First-principles data

At the DFT-PBEsol level, the (110) facet of ZB gallium(III) arsenide (10.2 Å slab) shows an E_vac − E_VBM of 4.92 eV. Experimentally, it has an ionisation energy of 5.5 eV (zinc blende, single crystal, (110) face, cleaved in UHV).
According to DFT-PBEsol, V_P⁰ in GaAlNP (space group Pmm2) (32-site supercell) has a mean outward relaxation of the nearest neighbours around the defect of -0.233 Å and a largest host-atom relaxation distance of 0.432 Å.